Simulation summary

compound  space group  theory  remark  formation enthalpy [eV/atom]
Fe₃RhSi₄  R3, no. 146  HSE06  doubtful  -0.33
Cs₂S₂Se  Cmc2₁, no. 36  rSCAN  doubtful: it includes the strain energy of another functional's geometry  -0.97